Computed values

compound, symmetry, system, theory, remark, m_h* (harmonic average over directions) [m_e]
Cs2NaYCl6, Fm-3m, on the lattice of Cs2NaLaCl6, DFT (r2SCAN), doubtful, 2.029
monoclinic WO3, P21/c, +1.6% uniaxial strain along [001], revTPSS, "doubtful: the cells may differ in a second way, such as a distortion that only some of them made, so their differences needn't come from the stated change", 1.641